Simulation summary

Sn5Se4Te (I-4m2) by DFT-PBEsol → ΔEf -0.2 eV/atom
cubic trizinc diarsenide (Zn₃As₂) (Ia3̄), (001) plane strained biaxially by +2%, remaining dimensions unchanged by DFT-PBE → energy relative to the unstrained structure 5.526 meV/atom, ⟨σ∥⟩ (tension positive) 2.157 GPa
Pb2TiMoO6 (Fm-3m) by DFT-PBE (remark: doubtful) → spin polarization near EF 18.75 %, maximum spin magnetic moment on a single atom 0.478 μB
Ti3MoAl8 (Imm2), -2% uniaxial strain along [100] by EAM (force field) → energy relative to the unstrained structure 0.837 meV/atom, applied uniaxial stress (σ > 0 for tension) -0.800 GPa